DFT results

With PBE, we obtain for hexagonal YSeH (P-6m2) a static dielectric constant κ of 15.
With PBEsol, we obtain for hexagonal WN2 (P-6m2) ([1-100] axis strained uniaxially by -1%) a static dielectric constant κ of 14.